DFT results

B2 TiRu, neutral Ti vacancy, at the Ti-rich extreme
functional: r²SCAN
formation energy: 3.96 eV

hexagonal LaPt2B in P6222, neutral Pt vacancy, at the Pt-rich extreme
functional: r²SCAN
formation energy: 2.41 eV

delta-dinickel silicide, neutral Ni vacancy, Wyckoff position 4c at (0.17, 0.25, 0.56), Ni-rich limit
functional: r²SCAN
formation energy: 1.17 eV

orthorhombic YMoO3 in Pnma, neutral Y vacancy, at the Y-rich extreme
functional: r2SCAN+U
formation energy: 7.29 eV

trigonal Zn2TeSe in P3m1, neutral Zn vacancy, zinc-rich environment, lattice site 1b: x/a = 1/3, y/b = 2/3, z/c = 0.47
functional: r2SCAN+rVV10
formation energy: 2.22 eV

trigonal TaWMn4 in P-3m1, neutral W vacancy, at the W-rich extreme
functional: r²SCAN
remark: ends as Mn on W's site beside a vacancy of Mn
formation energy: 2.49 eV

monoclinic GdO2 in C2/m, neutral Gd vacancy, at the Gd-rich extreme
functional: r²SCAN
formation energy: 13.38 eV

orthorhombic Sb4Se3S3 in Pmc21, neutral S vacancy, 2b position, fractional coordinates (0.5, 0.45, 0.27), sulfur-rich conditions
functional: r2SCAN+rVV10
formation energy: 1.79 eV

tetragonal Ti2Ag in I4/mmm, neutral Ag vacancy, at the Ag-rich extreme
functional: r²SCAN
formation energy: 1.47 eV

YPd2Sb in Fm-3m, neutral Pd vacancy, Pd-rich
functional: r²SCAN
remark: Another defect let the crystal relax to a form that is 12 meV per atom lower, so the crystal is unstable at 0 K
formation energy: -0.02 eV

monoclinic Tb6Er2YSc3 in C2/m, neutral Er vacancy, at the Er-rich extreme
functional: r²SCAN
remark: Another defect let the crystal relax to a form that is 16 meV per atom lower, so the crystal is unstable at 0 K, and these numbers are for the undistorted form
formation energy: 1.66 eV

orthorhombic ScFe6Ga6 in Immm, neutral Ga vacancy, Wyckoff site 4g, x = 0, y = 0.33, z = 0, gallium-rich environment
functional: r²SCAN
formation energy: 2.09 eV